Computed values

| compound | space group | case | functional | remark | result |
|---|---|---|---|---|---|
| hafnium zirconate | Pc, #7 | vacancy–Ta complex (V$_{\mathrm{O}}$–Ta$_{\mathrm{Hf}}$), an ordered alloy, in its lowest form at each charge | HSE06 | not checked against measurements | relaxation volume (charge state +1, electron reservoir at the VBM) -5.3 Å^3; relaxation volume in charge state +1 with the Fermi level at the conduction band minimum -3.5 Å^3; linear strain dependence of the formation energy under in-plane biaxial tension on (001), defect charge +1, Fermi level pinned at the valence band edge 59 meV/%; strain sensitivity of the charged-state formation energy at the VBM, q = +1, uniaxial tensile stress along [100], signed per unit tensile strain -5 meV/% |
| beta-Si3N4 | P63/m | P on Si's site next to P on Si's site, net spin 1 μB at charge +1 and 0 μB at charge 0, in a metastable form at charge 0 | r2SCAN | one charge is never the lowest (negative U); such barriers missed their lab check, and real ones can be far lower | classical barrier to electron trapping by the defect in charge state +1, from configuration-coordinate curves 0.54 eV; Marcus activation energy for electron capture by the defect in charge state +1 0.21 eV; Marcus hole-capture barrier, q = 0 0.22 eV |
| pristine Nb(110) surface | - | reaction N2H4 → NHNH2* + H* (dissociative adsorption), 1.23 nm² cell | rev-vdW-DF2//r²SCAN+rVV10 | r2SCAN+rVV10 missed its lab check on barriers | E$_a$ from the adsorbed state 0.40 eV; transition state energy with respect to the isolated reactants -1.14 eV; reverse reaction barrier 1.59 eV |
| Tm-doped tetragonal (P42/nmc) ZrO$_2$ with Tm on 6.25% of cation sites and compensating vacancies on 1.56% of O sites | - | stress-free, one quasi-random Zr30Tm2O63 cell | HSE06 | the same calculation in r2SCAN+rVV10 missed its lab check | mean static dielectric constant at fixed strain 43.4; smallest principal component of the clamped static dielectric tensor 20.7; second-largest principal static permittivity at constant strain 53.5; largest eigenvalue of the static dielectric tensor at fixed strain 55.8 |
| amorphous Ga-Zn-O with Ga:Zn = 2:1 | - | Ga atom (bonded to 5 O at 1.85 to 1.97 Å), defect-free, quenched sample 8 | LAK on r²SCAN geometries | such values missed their lab check; a learned potential made the glass | ⁷¹Ga QCC (C_Q) -11.6 MHz |
| a Si dangling bond (backed by three N) near the interface of Si3N4 on GaN(1-100) | - | 5.0 Å into the amorphous Si3N4 from interface 2 | TASK | one site in one model; the same calculation in HSE06 missed its lab check | effective correlation energy U (negative for negative-U behavior), charge state 0 0.32 eV |
| the reaction CH2CNH* → CH2CN* + H* on Ni/Si-terminated NiSi(010) (axes b < a < c) | - | - | harmonic transition-state theory on optB88-vdW//rev-vdW-DF2 | the same calculation in rev-vdW-DF2 missed its lab check on barriers | log10 of the forward rate constant in s⁻¹ at 200 °C 0.1; log10 of the forward rate constant in s⁻¹ at 300 °C 2.3; log10 of the forward rate constant in s⁻¹ at 400 °C 3.9; log10 of the backward rate constant in site⁻¹ s⁻¹ at 300 °C and unit coverages 4.4; log10 of the reaction probability per incident gas molecule at 300 °C 0.0 |
| amorphous SiO$_2$ with 4.1 OH groups per square nanometer | - | reaction O-H* + O-Ni(C5H5)* → (O)2Ni* + CpH (later ligand exchange; following O-H* + NiCp2 → O-Ni(C5H5)* + CpH; the grafted Ni is bonded to one O and one OH of the surface), 1.45 nm² cell | RPBE//r²SCAN+rVV10 | not checked against measurements; one patch of a glass that a learned potential made | energy change of reaction, final state = separated products 0.90 eV; energy change of reaction up to the adsorbed products 0.84 eV; E$_{des}$ (product) 0.06 eV |
| free monolayer of h-BN | - | recoil ejection of N from the surface, kick along the outward normal to the N atom, which has 3 N-B bonds to the surface and is outermost, 4.06 nm² cell at 0 K, one trajectory after a recoil of 20.66 eV | r²SCAN molecular dynamics | - | net potential-energy increase ΔE$_p$ after 40.11 fs 15.03 eV; net potential-energy increase ΔE$_p$ after 51.81 fs 15.09 eV |
| bixbyite diindium trioxide | - | Mg–Hf complex (Mg$_{\mathrm{In}}$–Hf$_{\mathrm{In}}$), in its lowest form at each charge | HSE06 | not checked against measurements | relaxation volume of the defect with charge 0 -5.8 Å^3; lower bound over defect orientations of the formation energy change per unit tensile biaxial strain in the (001) plane, defect charge 0 59 meV/%; (dE_f/dε_∥)_max over orientations, (001) biaxial strain, tension positive, q = 0 69 meV/%; rate of change of the formation energy with uniaxial-stress tensile strain along [110], q = 0, lowest value over orientations 16 meV/%; highest slope of formation energy vs. tensile strain among defect orientations, uniaxial stress along [110], charge 0 27 meV/% |
| gaseous AlMe(NH3) | - | name: ammine(methyl)aluminium | binary-encounter-Bethe (BEB) theory on G0W0 levels//ωB97X-D3(BJ) | not checked against measurements | total ionisation cross section σ$_{ion}$ for 50 eV electrons 11.3 Å²; total ionisation cross section σ$_{ion}$ for 70 eV electrons 11.2 Å²; total ionisation cross section σ$_{ion}$ for 100 eV electrons 10.4 Å²; total ionisation cross section σ$_{ion}$ for 200 eV electrons 7.74 Å²; total ionisation cross section σ$_{ion}$ for 500 eV electrons 4.34 Å²; total ionisation cross section σ$_{ion}$ for 1000 eV electrons 2.58 Å² |
| hydrogen-covered (100) face of Si$_{0.5}$Ge$_{0.5}$ (2×1 phase, one H bound to each dimer atom) | - | band of the N-C stretch of CH2 bonded to C and N (mixed with the C-C stretch of CH3 bonded to C; the lower in wavenumber of 2 such; one mode per cell) at the reacting site after the step Si-H* + Hf(NEtMe)4 → Si-Hf(NEtMe)3* + HNEtMe, 1.2 nm² cell | r²SCAN+rVV10 | not checked against measurements; one random arrangement of the alloy; the product may have lower forms | out-of-plane IR intensity per cell 0.7 km/mol |
| aqueous-phase scission of the gallium–arsenic bond in Ga(OH)$_2$(H$_2$O)-AsH$_2$ (a molecular model for GaAs) by HF | - | 4 further explicit waters, etchant at 1 mol/L, a path on which the metal first binds the new group | PBE0-D3(BJ)/SMD//B3LYP-D4 | this method missed its lab check; the metal has fewer neighbors than in many solids, so may react far more easily than its film; the metal may hold too few waters; ωB97M-V's barriers on metals are below measured ones | largest free energy barrier at 25 °C measured from the reactants or any preceding minimum 70.6 kJ mol⁻¹; log10 k (Eyring, per bond, k in s⁻¹, 25 °C, 1 M etchant) 0.4 |
| bare (110) facet of InP | - | band of the torsion of CH3 bonded to N (mixed with the skeletal bend at N bonded to two C and In; skeletal bend at In bonded to N and three P; one mode per cell) at the reacting site after the step SiMe3(NMe2) → SiMe3* + NMe2*, 1.5 nm² cell | r²SCAN+rVV10 | the product may have lower forms | ω$_{harm}$ 314 1/cm |
| reaction Ru(C2H5)Cp(CO)2* → RuCp(CO)2* + C2H5* on Ru(10-15) precovered with 8.9 O per nm² | - | 1.69 nm² cell | rev-vdW-DF2 | this method missed its lab check on clean surfaces' barriers; the layer rearranges into a higher form than its reference, and a lower one may exist; the layer has a lower arrangement that the search missed; the program warned about an electronic state; the search may have missed a lower arrangement of the layer | intrinsic activation energy of the surface step, from the adsorbed reactant 1.15 eV |
| a-InGaZnO (In:Ga:Zn = 2:3:1) | - | In atom (neighbours O at 2.05, 2.05, 2.14, 2.27 and 2.50 Å; nearest metal Ga at 3.12 Å; 2.28 Å from the defect) at an O vacancy (charge +2; the missing O was bonded to 2 In, 1 Ga and 1 Zn; nearest metals In at 2.3 Å, In at 2.6 Å, Zn at 2.7 Å, Ga at 2.7 Å and In at 3.4 Å) | r2SCAN | such values missed their lab check, which had only other elements; a learned potential made the glass | indium-115 quadrupolar coupling C_Q -272 MHz; quadrupolar asymmetry parameter η$_Q$ 0.86 |
| monoclinic zirconium(IV) oxide | P2$_1$/c, #14 | O–Nb complex (O$_{\mathrm{i}}$–Nb$_{\mathrm{Zr}}$), charge 0, spin 1/2, about C1 symmetry, nucleus: Nb with 7 O at 1.92 to 2.39 Å, part of the defect, 3.72 Å from the atom with the most spin | DD-PBE0 on HSE06 geometries | this charge is never the stable one | net unpaired spin inside the atomic Voronoi polyhedron -0.001 electrons |
| gas-phase dissociative ionization e⁻ + TeH(NEt2) → TeH + NEt2⁺ (rearranged) + 2 e⁻ | - | - | ωB97M-V//ωB97X-D3(BJ) | not checked against measurements | E$_{th}$ (thermochemical, 0 K) 6.67 eV |
| m-HfO$_2$(001) on a-SiO$_2$ | - | O atom (bonded to 2 Si at 1.61 to 1.62 Å with an angle of 129°; 4.8 Å from the defect's centre; 6.1 Å into the amorphous SiO2 from the other interface) at interstitial H (charge -1; 5.2 Å into the amorphous SiO2 from the interface) in a stack | r²SCAN ΔSCF on HSE06 geometries | atoms' shifts narrowly missed their lab check; one small model of the interface; includes this model's interface dipole | ΔE$_B$(O 1s) relative to the average inside defect-free monoclinic HfO$_2$ 1.14 eV |
| a-InGaZnO (In:Ga:Zn = 1:1:2) | - | O atom (bonded to 2 In and 2 Zn; 2.94 Å from the defect) at an O vacancy holding two H (charge 0; as two H on metals; the missing O was bonded to 2 In and 2 Zn; nearest metals Zn at 1.8 Å, In at 2.2 Å, In at 2.4 Å, Zn at 2.6 Å and Ga at 3.3 Å) | LAK on r²SCAN geometries | such values missed their lab check; a learned potential made the glass | C_Q (e²qQ/h) of ¹⁷O 2.60 MHz |
| one F atom on free-standing monolayer h-BN with a four-atom hole (one N and its three neighbours) | - | - | r²SCAN+rVV10 | bonds of the sheet break open; a lower site may be missing; only between two bound sites, not for getting free; leaving the opening costs more | ZPE correction to the penetration barrier, from the adsorbed state 0.00 eV |
| orthorhombic titanium disilicide | Fddd, #70 | unsupported 1.24-nm-thick nanosheet with (111) faces, made, with a the shortest axis and c the longest, 20 atomic layers, both faces Si-terminated and cut 0.28 Å above the next Si layer, with 4.4 O atoms/nm² adsorbed in an ordered layer on the top face, 300 K, current along [1-10] | RPBE on rescaled r²SCAN geometries | not checked against measurements; partly reconstructed from the ideal cut | ballistic conductance per unit width 6.74 G₀/nm; ballistic conductance per unit cross-sectional area 0.417 ×10¹⁵ S/m²; bulk-normalized ballistic conductance per area 0.680; (σ/τ)/(σ/τ)_bulk at equal constant τ 0.339 |
| gaseous 1,3-cyclohexadiene (chd) | - | C atom (bonded to H and 2 C; C-C 1.34 to 1.46 Å; one of 2 alike), isolated molecule | CCSD(T) with a fixed core hole on r²SCAN+rVV10 geometries | - | ΔE$_B$(C 1s) relative to C bound to 4 H in CH$_4$(g) -0.55 eV |
| Ta(NtBu)(NEt2)3 adsorbed on chlorinated monoclinic HfO2(-111), with 2.3 terminal Cl and 6.9 bridging Cl per nm² | - | coverage 0.57 per nm², intact | r²SCAN+rVV10 | - | Bader charge on the adsorbate (net, positive for electron loss) 0.02 e; adsorption-induced vacuum level shift -0.21 eV |
| N_O substitutional defect near the SiO$_2$/GaN interface, polar-face model | - | 1.2 Å into the amorphous SiO2 from interface 2, the N face, (000-1), of GaN against SiO2, at a site bonded to 2 Si | TASK | one site in one model; a metastable level in HSE06; the same calculation in HSE06 missed its lab check | defect transition level (0/-1) above E$_V$ of GaN 1.24 eV |
| carbon-depositing step CH$_2$C(O)CHC(C)O* → CH$_2$C(O)CHCO* + C* on the (100) face of rhodium | - | - | optB88-vdW//rev-vdW-DF2 | the same calculation in rev-vdW-DF2 missed its lab check | intrinsic activation energy of the surface step, from the adsorbed reactant 0.95 eV |
| amorphous Ga-Zn-O with Ga:Zn = 5:1 | - | Ga atom (bonded to 5 O; 3.66 Å from the defect) at an O vacancy holding one H (charge -1; as H on metal; the missing O was bonded to 3 Ga; nearest metals Ga at 1.5 Å, Ga at 1.5 Å, Ga at 1.8 Å, Ga at 3.3 Å and Ga at 3.5 Å) | LAK on r²SCAN geometries | such values missed their lab check; a learned potential made the glass; metals trap two of the electrons; the sign means little, as η is near 1 | ⁷¹Ga QCC (C_Q) 7.6 MHz |
| C$_2$H$_2$(ads) → 2 CH(ads) on Ir(100) | - | - | rev-vdW-DF2 | - | d$_{TS}$(C–C) of the breaking bond 2.02 Å; absolute value of the transition-state imaginary frequency, frozen slab 512 1/cm; Bader charge on the adsorbate in the transition state (net) -0.48 e; ΔZPE‡ (forward) -0.08 eV |
| SiH$_3$Cl* dissociation to SiH$_2$Cl* + H* on the (112) face of Si-terminated tetragonal MoSi$_2$ carrying 2.4 (CH$_3$)$_3$CN per nm² | - | 1.65 nm² cell | rev-vdW-DF2 | this method missed its lab check on clean surfaces' barriers; the clean surface's cell may differ in width; it binds differently on the clean surface | coverage-induced shift of the transition-state energy from its clean-surface value, both relative to the gas phase 0.26 eV |
| BP (F-43m) with C on 6.25% of the P sites (2.7×10²¹ cm⁻³) | - | periodic array of neutral dopants, at the undoped r2SCAN lattice, no spin-orbit coupling | HSE06 on r²SCAN geometries | this method missed its lab check | computed energy gap change due to doping, between the band edges of host character -0.075 eV |
| the reaction CHCHCC* → CCHCC* + H* on Al/Ru-terminated RuAl(110) | - | - | rev-vdW-DF2 | not checked against measurements | energy of reaction with all species adsorbed separately 0.08 eV |
| reaction Al(CH3)* → Al* + CH3* on Al/Rh-terminated RhAl(110) precovered with 5.9 Al(CH3) per nm² | - | 1.01 nm² cell | RPBE//rev-vdW-DF2 | the layer rearranges into a higher form than its reference, and a lower one may exist; the barrier may be too high, as the path starts above the reactants' lowest state; the saddle has no imaginary mode on a rigid slab | reverse reaction barrier with respect to separately adsorbed products 0.15 eV |